Formula & Case & Theory & Remark & Electric quadrupole coupling constant C_Q of the O-17 nucleus [MHz] \\
\hline
amorphous InGaZnO4 of low density (4.75 g/cm³) & O atom (bonded to 1 In and 2 Zn at 1.92 to 2.05 Å), defect-free, quenched sample 4 & HSE06 on r²SCAN geometries & such values missed their lab check; a learned potential made the glass & 3.36 \\